First-principles data

| formula | space group | theory | hole effective mass (harmonic mean over directions) [m_e] |
|---|---|---|---|
| Cu4CaCdSi2Te8 | Amm2 | GAM | 0.233 |